Simulation summary

Task: estimate the r2SCAN+rVV10 result for the (012) surface of Rb3SbTe4 in Pnma.
Answer: surface energy γ 0.27 J/m²

Task: estimate the r2SCAN result for Co2Rh in Fd-3m.
Answer: ΔH_f -0.03 eV per atom

Task: estimate the r2SCAN+rVV10 result for RuSi2As4 in Pbca (no spin).
Answer: ΔH_f -0.20 eV per atom

Task: estimate the HSE06 result for Bi5Mn7O18 in P-1.
Answer: calculated E_g 1.87 eV

Q: What does r2SCAN give for TaSiO4 in Pmma?
A: The ΔH_f is -2.79 eV per atom.

Task: estimate the r2SCAN+rVV10 result for CuTaF8 in P-1 (no spin).
Answer: cell volume per atom 13.1 A^3/atom

Task: estimate the r2SCAN result for VNiC in P4/nmm.
Answer: mass per unit volume 6.89 g/cc, signed distance to the hull of all other phases (positive above) 97 meV per atom, E_coh per atom 5.95 eV per atom and density of states at the Fermi level 0.71 per eV per atom

Q: What does HSEsol give for Ba3In2P4 in C2/c?
A: The calculated E_g is 1.76 eV.

Task: estimate the r2SCAN result for TiGe3 in P21/m.
Answer: ΔH_f -0.26 eV per atom

Task: estimate the r2SCAN result for Ba3Sb2P4 in P2_1/c.
Answer: mass per unit volume 4.65 g/cc, signed distance to the hull of all other phases (positive above) 62 meV per atom and E_coh per atom 3.66 eV per atom

Q: What does r2SCAN give for BaAlSn3 in I4mm?
A: The cell volume per atom is 29.8 A^3/atom.

Q: What does PBEsol give for CoV2N3 in Amm2?
A: The ΔH_f is -0.77 eV per atom.

Q: What does HSE06 give for MgAlNbWN4 in Pmma?
A: The calculated E_g is 1.24 eV.

Q: What does r2SCAN give for Li3Y2Fe5Te10 in C2/m?
A: The ΔH_f is -0.63 eV per atom.

Q: What does r2SCAN give for zinc-blende TiN?
A: The ΔH_f is -1.63 eV per atom.
Experimentally, TiN (Fm-3m) has a formation enthalpy of -334 kJ/mol.

Task: estimate the r2SCAN result for Ti3VMn2C in Fd-3m (no spin).
Answer: mass per unit volume 5.92 g/cc, E_coh per atom 4.96 eV per atom and density of states at the Fermi level 0.852 per eV per atom

Q: What does HSE06 give for Ruddlesden-Popper SrLa2Al2O7 in I4/mmm?
A: The calculated E_g is 4.48 eV.

Q: What does PBEsol give for U3Si in I4/mmm?
A: The ΔH_f is -0.24 eV per atom.
As measured, U3Si (I4/mcm) has a formation enthalpy of -22 kcal/mol (298 K).

Q: What does G0W0 from HSE06 with spin-orbit coupling give for MgHfPt2Sb2 in R3m?
A: The E_inv (G0W0, negative for inverted bands) is -0.33 eV and the G0W0 class margin is 0.33 eV.

Q: What does r2SCAN+U give for Li3Cu3MgNiO8 in R-3m?
A: The cell volume per atom is 8.8 A^3/atom.

Task: estimate the HSE06 result for K2LiCrH6 in P-3m1.
Answer: calculated minimum direct band gap 4.76 eV

Task: estimate the r2SCAN result for InGa(BO3)2 in R-3.
Answer: mass per unit volume 5.29 g/cc, signed distance to the hull of all other phases (positive above) -2 meV per atom and E_coh per atom 5.78 eV per atom

Q: What does r2SCAN give for Mo6AgC in I4mm (remark: the magnetic order is undecided)?
A: The net magnetization is 0.01 μ_B/atom.

Task: estimate the GW (G0W0 from HSE06) result for Na6Cd2O2(O2)3 in R3m.
Answer: calculated E_g 3.28 eV